Computed values

At the harmonic transition-state theory on optB88-vdW//rev-vdW-DF2 level, the reaction Mo(PhEt)2* → Mo(PhEt)* + PhEt* on Mo(110) precovered with 9.1 CO per nm² (1.75 nm² cell, PhEt: ethylbenzene) (remark: the same calculation in rev-vdW-DF2 missed its lab check on clean surfaces' barriers; the path may rise further; any barrier to entering the layer is left out; only an estimate, as no saddle converged; may be too fast, as any rise to the separated fragments isn't counted) shows a log10 of the reactive uptake coefficient at 300 °C, excluding site blocking by the layer of 0.0.